Q: What does DFT-r2SCAN give for a (101)-oriented Sn4Ag surface in P4/nbm (6.6 Å film) (remark: doubtful)?
A: The density of states N(E) averaged over approximately EF ± 0.2 eV is 0.306 states/eV per atom.

Task: estimate the SevenNet-0 (machine-learned potential) result for Ag substituting for In (9-fold site) in Sr2In3 in C2/m (1 in 18).
Answer: substitution energy 0.12 eV

Q: What does MACE-MPA-0 (machine-learned potential) give for HfBa2O4 in I4/mmm?
A: The formation energy from the elements is -3.30 eV per atom.

Task: estimate the vdW-DF3-opt1 result for a (010)-oriented Zn3Sr2O5 surface in Immm (8.4 Å film).
Answer: ionisation energy 4.67 eV

Q: What does DFT-PBEsol give for a (001)-oriented Ga2Au8Sc surface in C2/m (13.0 Å film)?
A: The density of states N(E) averaged over approximately EF ± 0.2 eV is 0.346 states/eV per atom.

Task: estimate the DFT-r2SCAN result for neutral antisite Si on the Sn sublattice in SnGeSi4 in P-3m1 (36-atom cell).
Answer: density of states N(E) averaged over approximately EF ± 0.4 eV 0.069 states/eV per atom

Q: What does HSE06+D3(BJ) give for S at the Se position in Sb3Se2 in R-3m (1 in 14)?
A: The density of states N(E) averaged over approximately EF ± 0.4 eV is 0.425 states/eV per atom.

Q: What does SOGGA give for AgAuPt2Sc4 in R-3m?
A: The density of states N(E) averaged over approximately EF ± 0.4 eV is 0.751 states/eV per atom.

Task: estimate the PBEsol+D3(BJ) result for Sn4Zn6Mg2SO15 in Cm.
Answer: calculated largest Eg near the Fermi energy 1.161 eV and calculated E_gap (HOMO-LUMO) 1.161 eV

Q: What does DFT-PBEsol give for the (100) surface of NpCu2Ge2 in I4/mmm (4.0 Å film)?
A: The average nearest-neighbour interatomic distance is 2.514 Å, the film thickness measured between the outermost atomic centers is 2.494 Å and the smallest interatomic separation is 2.396 Å.

Q: What does DFT-HSE06 give for a neutral Co-on-P antisite in Ta4CoP in I422 (24-atom cell, from the pure elements) (remark: doubtful: it includes the strain energy of another functional's geometry)?
A: The E_form is 3.21 eV.

Q: What does DFT-r2SCAN give for the (0001) surface of MnNi3 in R-3m (16.2 Å film)?
A: The E_surf is 2.11 J/m².

Task: estimate the DFT-HSE06 result for the (100) surface of BeHg2Te3 in Cmc21 (6.5 Å film).
Answer: calculated electronic band gap 2.06 eV

Q: What does DFT-r2SCAN give for a (010)-oriented MnBaF4 surface in Cmc21 (7.5 Å film) (remark: not the ground state)?
A: The net spin moment is 0.83 μ_B/atom.

Task: estimate the DFT-HSE06 result for a (110)-oriented CuNiLaCa surface in Amm2 (4.3 Å film).
Answer: density of states N(E) averaged over approximately EF ± 0.2 eV 0.745 states/eV per atom

Task: estimate the r2SCAN+D3(BJ) result for ordered MoS0.5Se0.5Te in C2/m.
Answer: V/N 22.2 Å³ per atom

Task: estimate the DFT-r2SCAN result for neutral antisite Ag on the Se sublattice (3-fold site) in a sheet of AgBSe2 (32-atom cell, from the pure elements) (remark: doubtful: it includes the strain energy of another functional's geometry).
Answer: E_form 2.75 eV

Q: What does DFT-r2SCAN give for a (010)-oriented Ag5Au6Ge surface in C2/m (8.6 Å film)?
A: The E_surf is 1.01 J/m².

Q: What does r2SCAN+D3(BJ) give for Y3Sc5C2N2S4 in Cm?
A: The formation energy from the elements is -1.93 eV per atom.

Task: estimate the PBEsol+DMFT result for ScMoO2 in R-3m.
Answer: maximum long-time d-shell magnetic moment in the paramagnetic phase 0.601 μ_B, maximum instantaneous local moment of a d shell 2.044 μ_B and m*/m_band 1.529

Task: estimate the DFT-r2SCAN result for Ga at the Al position (4-fold site) in Al2In4N5As in Cm (1 in 6).
Answer: density of states N(E) averaged over approximately EF ± 0.4 eV 0.062 states/eV per atom

Task: estimate the DFT-r2SCAN result for CuAg3Pd4 in C2/m.
Answer: unit-cell parameter a 5.565 Å, b-axis length 5.564 Å and c lattice constant 8.397 Å

Task: estimate the DFT-PBEsol result for Au at the Co position (site 3 of 4) in Co7RuNb2Ta2 in C2/m (1 in 21).
Answer: substitution energy 0.98 eV

Task: estimate the rVV10 result for VMo3Se4Te4 in P1 (remark: doubtful: it relaxed to a cell whose proportions differ from the given one's by over 8%).
Answer: density of states N(E) averaged over approximately EF ± 0.4 eV 0.463 states/eV per atom, spin polarization near the Fermi level -5.94 % and max. atomic spin moment ms 0.435 μ_B